Computed values

Crystal; System; Functional; Remark; IR intensity per cell from the dynamic dipole normal to the surface [km/mol]
α-cristobalite SiO2(101) surface with 4.9 single silanol groups per nm²; "band of the C-C stretch of CH bonded to two C and Hf (mixed with the bend of CH bonded to two C and Hf; 2 modes per cell) at the reacting site after the step O-H* + HfCp(NMe2)3 → O-Hf(C5H5)(NMe2)2* + HNMe2, in-plane cell area of 1.6 nm²"; rev-vdW-DF2; "not checked against measurements; the product may have lower forms"; 0.0